Calculated properties

[r²SCAN molecular dynamics] (100) silicon substrate, originally bare with buckled dimers in a p(2×2) pattern, that has taken up 6.8 × 10¹⁴ Br atoms cm⁻², recoil ejection of SiBr from the surface, COM kick to SiBr along the outward normal, E_recoil = 16.57 eV, 3 Si-Si bonds to slab, group's Si at depth 2.10 Å from topmost atom, A_cell = 1.18 nm², T = 0 K, one run: maximum substrate atom displacement at the moment of SiBr escape = 0.49 Å
[r²SCAN molecular dynamics] (100) germanium substrate, originally bare with buckled dimers in a p(2×2) pattern, that has taken up 3.1 × 10¹⁴ Cl atoms cm⁻², recoil ejection of GeCl from the surface, COM kick to GeCl along the outward normal, E_recoil = 6.1 eV, 3 Ge-Ge bonds to slab, group's Ge at depth 2.03 Å from topmost atom, A_cell = 1.28 nm², T = 0 K, one run: maximum substrate atom displacement at the moment of GeCl escape = 1.67 Å
[r²SCAN molecular dynamics] Si0.5Ge0.5(100)-(2×1), with one H on each dimer atom, then modified (added O: 13.1 per nm²), recoil ejection of SiO from the surface, kick along the outward normal to the group SiO as a whole with ligands that it shared with its neighbours, which has 3 Si-O and 1 O-Si bonds to the surface and whose Si lies 4.83 Å below the highest atom, 1.22 nm² cell at 0 K, one trajectory after a recoil of 22.4 eV: maximum substrate atom displacement at the moment of SiO escape = 5.26 Å
[r²SCAN molecular dynamics] initially bare Al(111), then modified (added F: 10.9 per nm²), recoil ejection of AlF from the surface, kick along the outward normal to the group AlF as a whole with ligands that it shared with its neighbours, which has 6 Al-Al and 1 F-Al bonds to the surface and whose Al lies 4.28 Å below the highest atom, 0.83 nm² cell at 0 K, one trajectory after a recoil of 4.375 eV: maximum substrate atom displacement at the moment of AlF escape = 2.42 Å